Computed values

Q: What does PBE give for CNTi₂V₂ (Pm, No. 6)?
A: The V-site bond length averaged over the 3 nearest neighbours is 2.013 Å.

Task: estimate the LDA result for VMo3N2 (C2/m).
Answer: V-site bond length averaged over the 3 nearest neighbours 1.986 Å